Calculations on the Y-Pd-Zn compound Y2PdZn7 in P-4m2, #115 with r2SCAN yield a reflectance (450 nm) of 40 %, a reflectance (550 nm) of 66 %, a reflectance (633 nm) of 75 % and a reflectance (650 nm) of 76 %. Calculations on C4H4O3N2 in P-1 with r2SCAN+rVV10 shifted to the HSE06 gap yield an onset of direct absorption at 1 per μm of 3.76 eV, a computed onset above band gap of 0.11 eV, an onset of direct absorption at 10 per μm of 3.77 eV, a direct absorption at 589 nm of 0.00 per μm and an efficiency of an ideal solar cell 0.5 μm thick by direct absorption of 0.4 %. Calculations on the magnesium palladium silicide Mg2Pd8Si in Immm, #71 with r2SCAN yield a mean interband ε2 from 800 to 2500 nm of 37. With r2SCAN, we obtain for the silver platinum fluoride AgPt2F11 in I4/mcm, #140 a log moment slope with log volume of 0.11 and a hydrostatic bulk modulus of 34.6 GPa. With r2SCAN, we obtain for the niobium vanadium boride NbVB in I4/mmm, #139 a resistivity times mean free path along worst axis of 17.5 ×10⁻¹⁶ Ω m². Calculations on Cs2(O2)Cl in C2/m, #12 with r2SCAN+rVV10 yield an energy of formation of -1.53 eV/atom. Calculations on the Cr-Co-Ir compound CrCo2Ir in Cmcm, #63 with r2SCAN yield an interband ε2 (0.5 eV) of 66, an interband ε2 (0.75 eV) of 40, an interband ε2 (1 eV) of 42, an interband ε2 (1.25 eV) of 49, an interband ε2 (1.5 eV) of 58 and an interband ε2 (2 eV) of 46. Calculations on GeSeF in C2/m with r2SCAN+rVV10 yield an energy of formation of -1.18 eV/atom.